Calculated properties

At the r²SCAN level, B2 Ir1 W2 [#65] shows a ΔHf of -0.26 eV atom⁻¹.
At the rev-vdW-DF2 level, H2 I2 N1 P1 [#8] shows a volume of 24.6 Å³/atom.
At the r2SCAN+rVV10 level, Cs1 Cu4 Se3 [#123] shows a Se-p fraction of N(EF) of 51 %.
According to rev-vdW-DF2, Hf1 Te3 [#11] has a volume of 28.8 Å³/atom.
At the r2SCAN+U level, CdNi2F9 [P1] shows a ΔHf of -1.84 eV atom⁻¹.
In the lab, B4 Y1 (P4/mbm) shows a linear thermal expansion coefficient of 7.68 10⁻⁶/K (293 to 1273 K). At the GGA-PBEsol level, B4 Y1 [#127] shows a PBEsol orientation-averaged coefficient of linear thermal expansion α at 300 K in the full quasiharmonic approximation of 5.7 ppm/K and a PBEsol thermal expansion mode cancellation ratio −α_neg/α_pos at 300 K of 0.0 %.
According to r²SCAN, Ta4 V3 [#191] has a bulk modulus of 204 GPa.
According to r2SCAN+U, Mn1 O4 V1 [#8] has a largest atom-resolved magnetic moment of 3.36 μB, a magnetization of 0.74 T and an E(lowest non-FM order) − E(FM) of 2 meV per magnetic atom.
According to GGA-PBE, Cu2 La1 O4 Sr1 [#121] has a net spin moment of 0.00 μB per atom.
At the r2SCAN+rVV10 level, Ba1 Bi1 Cs1 Sn1 Te5 [#36] shows a net spin moment of 0.00 μB per atom.
According to GGA-PBE, Mn4Rh4C [P4/mmm] has a crystallographic density Dx of 9.38 g/cm^3, a formation energy with respect to competing phases of 127 meV per atom, a cohesive energy (E_coh) of 5.25 eV atom⁻¹ and a N(EF) of 0.95 per eV per atom.
At the r2SCAN+rVV10 level, BaPtN [Cmcm] (remark: the magnetic order is undecided) shows a net spin moment of 0.09 μB per atom.